Computed values

* Nb3Hf deposited on a-ZrO2: r2SCAN (remark: a learned potential made the glass) separated-electrode WF 3.74 eV, unrelaxed interfacial separation energy per unit area 3.58 J/m^2